Computed values

formula, case, method, remark, vacuum-level shift upon adsorption (vs. the adsorbate-free surface) [eV]
amorphous InGaZnO4 with 6.9 OH per nm², "adsorbed product of the step O-GaEt2* + H2O → O-GaEt(OH)* + C2H6 (earlier: GaEt3 binds at O-H and loses Et as C2H6), coverage 0.86 per nm²", r2SCAN on r2SCAN+rVV10 geometries, "one small patch, and a learned potential made the glass; the surface is metastable, as it has a lower form; the product may have lower forms", -0.33
"dehydrated a-SiO2 (strained, exposed Si sites, 1.4 free OH nm⁻²)", "reacted SiH2I2 (split into HI2Si (on O) and H (on Si)), adsorption density 0.69 nm⁻²", r2SCAN on r2SCAN+rVV10 geometries, "one small patch, and a learned potential made the glass; the surface is metastable, as it has a lower form; other products may be lower", -0.04
"bare Ge(100), with buckled dimers (p(2×2))", "reacted GaMe3 (split into C2H6Ga (on Ge) and CH3 (on Ge)), coverage 0.78 per nm²", r2SCAN on r2SCAN+rVV10 geometries, other products may be lower, -0.43
amorphous Al2O3 with 7.2 F per nm², "intact adsorbed N2H4, coverage 0.90 per nm²", r2SCAN on r2SCAN+rVV10 geometries, "one small patch, and a learned potential made the glass; the surface is metastable, as it has a lower form", -1.10
amorphous HfO2 with 6.7 OH per nm², "intact adsorbed Hf(OMe)4, coverage 0.84 per nm²", r2SCAN on r2SCAN+rVV10 geometries, "one small patch, and a learned potential made the glass", -0.18
bare AlN(10-10), "intact adsorbed AlMe2Cl, coverage 1.08 per nm²", r2SCAN on r2SCAN+rVV10 geometries, "at best metastable, as a reacted form is lower", -0.21
"Si(100)-(2×1), with one Cl on each dimer atom", "reacted butanal (inserted into a surface Si-Si bond), coverage 0.85 per nm²", r2SCAN on r2SCAN+rVV10 geometries, other products may be lower, -0.37
β-Si3N4(0001) with 6.0 NH2 and 6.0 NH per nm², "adsorbed product of the step N-AlMe2* + NH3 → N-AlMe(NH2)* + CH4 (earlier: AlMe3 monomer binds at N-H and loses Me as CH4), coverage 0.67 per nm²", r2SCAN on r2SCAN+rVV10 geometries, the product may have lower forms, 0.31
"Si0.5Ge0.5(100), with OH on each dimer's Si and H on its Ge, on alternate sides of the row", "reacted MoO2Cl2 (split into Cl2MoO (on Ge and H) and O (on Ge and Si)), coverage 0.82 per nm²", r2SCAN on r2SCAN+rVV10 geometries, one random arrangement of the alloy; other products may be lower, 1.24
pristine rutile TiO2(110), "adsorbed product of the step Hf(NMe2)4 → Hf(NMe2)3* + NMe2*, adsorption density 0.87 nm⁻²", r2SCAN on r2SCAN+rVV10 geometries, the product may have lower forms, -1.48
clean (100) surface of MgO, "intact adsorbed N2H4, adsorption density 0.71 nm⁻²", r2SCAN on r2SCAN+rVV10 geometries, -, -0.69